Simulation summary

## Cl₃RbTi (Cmcm)
r2SCAN+rVV10 results
mass density: 3.13 g/cm^3
decomposition energy ΔE_d (compound minus competing phases): -36 meV per atom
cohesive energy of the solid: 4.03 eV atom⁻¹

## Cl₆CsHg₂K (I422)
HSEsol results
enthalpy of formation: -1.29 eV atom⁻¹